First-principles data

According to r²SCAN+rVV10//rev-vdW-DF2, conversion of the ring substituent C(CH₂)(CH₃) to C(CH)(CH₃) in adsorbed cyclo[C(C(CH₂)(CH₃))CHCHC(CH₃)CHCH] by O*, with formation of OH*, on Ru(101̄1) (remark: the same calculation in rev-vdW-DF2 missed its lab check) has a ΔE‡ from the separately adsorbed reactants of 1.42 eV. According to RPBE//rev-vdW-DF2, the reaction MoCp2* + O* → Mo(Cp)* + cyclo[CH(O)CHCHCHCH]* on Mo(111) (remark: only an estimate, as no saddle converged) has a ΔE‡ from the separately adsorbed reactants of 2.22 eV.